First-principles data

Within HSE06, Ge on Ga's site next to Li on Ga's site in wurtzite GaN (space group P63mc) (charge 0, spin 1/2, about Cs symmetry, nucleus: Ga with 4 N at 1.94 to 1.96 Å, 4.36 Å from the atom with the most spin, mean of 2 alike) (remark: the isotropic part lacks core polarization) is found to have an isotropic ⁶⁹Ga hyperfine coupling a of -6.21 MHz and an axial ⁶⁹Ga hyperfine coupling b (A∥ = a + 2b) of 0.82 MHz.

Within PBEsol on HSE06 geometries, the (Te<sub>As</sub>–V<sub>Ga</sub>) defect complex in gallium(III) arsenide (charge 0, spin 1, about C3v symmetry, nucleus: Ga with 4 As at 2.45 to 2.48 Å, 2.46 Å from the atom with the most spin, mean of 6 alike) (remark: the ground state is unsure; probably depends on the cell's size; the isotropic part lacks core polarization) is found to have an isotropic ⁶⁹Ga hyperfine coupling a of 0.17 MHz and an axial ⁶⁹Ga hyperfine coupling b (A∥ = a + 2b) of 3.21 MHz.

Within DD-PBE0 on HSE06 geometries, substitutional technetium on the gallium site in ZnGaInO$_{4}$ (space group #10) (Ga and Zn ordered in rows, charge +1, spin 3/2, about Cs symmetry, nucleus: Ga with 4 O at 1.88 to 1.91 Å, 3.2 Å from the atom with the most spin) (remark: the isotropic part lacks core polarization) is found to have an isotropic ⁶⁹Ga hyperfine coupling a of 31.8 MHz and an axial ⁶⁹Ga hyperfine coupling b (A∥ = a + 2b) of 1.49 MHz.

Within HSE06, the (F<sub>O</sub>–Ti<sub>Ga</sub>) defect complex in β-gallia (space group C2/m, monoclinic) (charge +1, spin 1/2, on the O site with 3 Ga at a mean 1.91 Å and the Ga site with 6 O at a mean 2.00 Å, about C1 symmetry, nucleus: Ga with 4 O at 1.82 to 1.87 Å, 3.39 Å from the atom with the most spin) (remark: the isotropic part lacks core polarization) is found to have an isotropic ⁶⁹Ga hyperfine coupling a of 20.7 MHz and an axial ⁶⁹Ga hyperfine coupling b (A∥ = a + 2b) of 0.93 MHz.